First-principles data

amorphous InGaZnO4 of low density (5.53 g/cm³), O atom (bonded to 2 Ga and 1 Zn; 3.31 Å from the defect) at interstitial H (charge -1; as H on metal; nearest metals In at 1.9 Å, In at 2.0 Å, Zn at 2.2 Å, Ga at 3.2 Å and Zn at 3.3 Å) by LAK on r2SCAN geometries (remark: such values missed their lab check; a learned potential made the glass; usually not the lowest form at this charge) -> C_Q(¹⁷O) 4.57 MHz